Computed values

When LiBiI4 (Imma) (-0.5% biaxial strain in the (001) plane) is calculated with r2SCAN, the E(ε) − E(0) is 0.172 meV per atom and the ⟨σ_∥⟩ (tension positive) is -0.113 GPa.

We ran SevenNet-l3i5 (machine-learned potential) on HfZrGe2O8 (No. 119) (under biaxial strain of -1.5% in the (001) plane) and found that its E(ε) − E(0) is 5.867 meV per atom and its ⟨σ_∥⟩ (tension positive) is -5.360 GPa.

When BaNi2GeAs (No. 12) (+2% [010] uniaxial strain, lateral dimensions fixed) is calculated with SevenNet-0 (machine-learned potential), the E(ε) − E(0) is 2.875 meV per atom and the tension-positive uniaxial stress is 2.250 GPa.

We ran PET-OMat-S (machine-learned potential) on Ta3NbV2N6 (P321) (-0.8% biaxial strain in the (0001) plane) and found that its E(ε) − E(0) is 2.610 meV per atom and its ⟨σ_∥⟩ (tension positive) is -4.955 GPa.

We ran MACE-MPA-0 (machine-learned potential) on CuInPI (No. 24) (applied [010]–[001] shear of +3%) and found that its E(ε) − E(0) is 1.076 meV per atom and its shearing stress (τ) is 0.413 GPa.

We ran SevenNet-0 (machine-learned potential) on SrFeCO2 (No. 123) (uniaxial strain ∥ [001]: -1.5%) and found that its E(ε) − E(0) is 3.532 meV per atom and its tension-positive uniaxial stress is -6.695 GPa.

We ran PET-OMat-S (machine-learned potential) on a two-dimensional (2D) nanosheet of TiPBr (+3% in-plane uniaxial strain perpendicular to the shortest lattice vector) and found that its E(ε) − E(0) is 9.377 meV per atom and its uniaxial stress (tension positive) is 3.285 N/m.

We ran PET-OMat-S (machine-learned potential) on VNbN2 (No. 187) (+3% (11-20) biaxial strain, out-of-plane dimension fixed) and found that its E(ε) − E(0) is 35.56 meV per atom and its ⟨σ_∥⟩ (tension positive) is 17.66 GPa.

We ran PBEsol on Y3In2Al3N8 (No. 8) (under biaxial strain of -0.8% in the (001) plane) and found that its E(ε) − E(0) is 1.923 meV per atom and its ⟨σ_∥⟩ (tension positive) is -3.085 GPa.

We ran PBE on WMoO6 (P4mm) (+2% biaxial strain in the (001) plane, other dimensions held) and found that its E(ε) − E(0) is 15.57 meV per atom and its ⟨σ_∥⟩ (tension positive) is 8.741 GPa.

When Dion–Jacobson RbLaTa2O7 (under biaxial strain of +1% in the (110) plane) is calculated with PET-OMAD-S (machine-learned potential), the E(ε) − E(0) is 1.253 meV per atom and the ⟨σ_∥⟩ (tension positive) is 1.253 GPa.

When WMoS4 (No. 160) (uniaxial strain ∥ [1-100]: -0.75%) is calculated with GFN1-xTB (tight binding) (remark: doubtful: it relaxed to a cell whose proportions differ from the given one's by over 8%), the E(ε) − E(0) is 0.538 meV per atom and the tension-positive uniaxial stress is -1.317 GPa.

When α-GaPO4 (+3.6% (0001) biaxial strain, out-of-plane dimension fixed) is calculated with PET-OMat-S+D3(BJ) (machine-learned potential), the E(ε) − E(0) is 8.337 meV per atom and the ⟨σ_∥⟩ (tension positive) is 2.693 GPa.

When CoWP (No. 62) (applied [001]–[100] shear of +1.8%) is calculated with PBEsol, the E(ε) − E(0) is 1.693 meV per atom and the shearing stress (τ) is 2.533 GPa.

We ran revPBE on fluorite CaF2 (applied [001]–[110] shear of +6.75%) and found that its E(ε) − E(0) is 4.975 meV per atom and its shearing stress (τ) is 1.611 GPa.

When a two-dimensional (2D) nanosheet of Mg4I5Br3 (under an in-plane biaxial strain of +4.5%) is calculated with PBEsol, the E(ε) − E(0) is 20.89 meV per atom and the mean normal membrane stress (tension positive) is 1.483 N/m.